Computed values

The Ni_Ru-O_i pair in hexagonal Ru (elemental ruthenium) (space group P6_3/mmc) (supercell of 96 sites, pair distance 2.83 Å, 3 shared host neighbours, O with 4 neighbouring Ru) was studied in PBEsol on rescaled r²SCAN geometries (remark: not checked against measurements; may not be converged with the k-mesh), where its binding energy E_b (positive values indicate an attractive interaction) equals -0.004 eV.
Within PBEsol on rescaled r²SCAN geometries, the Cl_Mo-N_i pair in cubic Mo (molybdenum) (space group Im-3m) (supercell: 108 sites, separation: 2.78 Å, shared host neighbors: none, Mo neighbors of N: 5) (remark: not checked against measurements; the interaction reaches far, so further shells and periodic images may matter) is found to have a binding energy E_b (positive values indicate an attractive interaction) of 0.710 eV.
Within RPBE on rescaled r²SCAN geometries, the Mn_Cu-B_i pair in cubic Cu (copper) (space group Fm-3m) (supercell of 108 sites, pair distance 2.06 Å, 4 shared host neighbours, B with 5 neighbouring Cu) (remark: not checked against measurements; the lone B has another site of nearly the same energy) is found to have a binding energy E_b (positive values indicate an attractive interaction) of 0.119 eV.